Simulation summary

crystal & space group & case & theory & remark & result \\
\hline
lutetium yttrium oxide (LuY3O6) & C2, monoclinic & H_i defect & r2SCAN with HSE06 band edges & - & transition level ε(-1/+1) measured from the VBM 3.32 eV; transition level ε(-1/+1) measured down from the CBM 2.27 eV \\
C-type yttrium oxide & - & V_Y-Si_Y complex & r2SCAN meta-GGA & Si_Y–v_Y(+2) can rearrange into a lower defect; the host may rearrange around Si_Y–v_Y(+2); a lower state of Si_Y–v_Y(+2) may be missing; the host may rearrange around Si_Y–v_Y(+1) & transition level ε(+1/+2) measured from the VBM -0.53 eV \\